First-principles data

LDA run on cubic Cd2Mg (space group Fd-3m) finished: atomic volume = 20.5 Å³ per atom
PBE run on tetragonal ordered W0.75Mo0.25O3 (space group P4), +2% uniaxial strain along [001], other dimensions held finished: calculated E_g^dir = 0.685 eV